Calculated properties

- ZrPSe [P4/nmm]: two-component LDA positron lifetime in the defect-free lattice 222 ps
- 2H-BaNiO3 [P63/mmc]: two-component LDA positron lifetime in the defect-free lattice 155 ps